We ran DD-PBE0 on HSE06 geometries on a Si_Zn-Cu_Zn pair in wurtzite ZnO (charge +2, spin 1/2, about C1 symmetry, nucleus: Zn with 4 O at 1.96 to 2.00 Å, 3.18 Å from the atom with the most spin) (remark: the isotropic part lacks core polarization) and found that its ⁶⁷Zn Fermi contact parameter a is 1.79 MHz and its axial hyperfine parameter b(⁶⁷Zn) (where A∥ = a + 2b) is 0.69 MHz.
When a Zn_Al-Hf_Al pair in alpha-Al₂O₃ [#167] (charge -1, spin 1/2, about C1 symmetry, nucleus: Zn with 6 O at 1.91 to 2.25 Å, part of the defect, 2.82 Å from the atom with the most spin) is calculated with r2SCAN on HSE06 geometries (remark: the isotropic part lacks core polarization), the ⁶⁷Zn Fermi contact parameter a is 5.14 MHz and the axial hyperfine parameter b(⁶⁷Zn) (where A∥ = a + 2b) is 0.43 MHz.